Q: What does transition-state theory on optB88-vdW//r2SCAN+rVV10 (no better than guessing on published processes) give for the initial uptake of bis(acetylacetonato)dioxomolybdenum with no inhibitor on pristine Mo(110) against a β-Si3N4(0001) surface carrying 6.0 OH and 6.0 NH groups per nm² (precursor at 10 Pa) (remark: r2SCAN+rVV10 missed its lab check on sticking probabilities; first steps on ideal surfaces, not a film's selectivity; the slab has a lower form; this approach missed its lab check on selectivity; uptake on Mo(110) may be too high)?
A: The base-10 logarithm of the Mo(110)-to-hydroxylated-Si3N4 uptake rate ratio at 150 °C is 0.0, the base-10 logarithm of the Mo(110)-to-hydroxylated-Si3N4 uptake rate ratio at 250 °C is 0.0 and the base-10 logarithm of the Mo(110)-to-hydroxylated-Si3N4 uptake rate ratio at 350 °C is 0.5.